DFT results

[DFT-HSE06] elemental silicon-I, substitutional beryllium atom, charge -1, spin 1/2, about C3v symmetry, nucleus: Be with 4 Si at 2.20 to 2.37 Å, part of the defect, 2.37 Å from the atom with the most spin (remark: probably depends on the cell's size): principal ⁹Be hyperfine value (smallest in size) = -0.05 MHz, principal ⁹Be hyperfine value (middle in size) = -0.05 MHz, principal ⁹Be hyperfine value (largest in size) = -5.40 MHz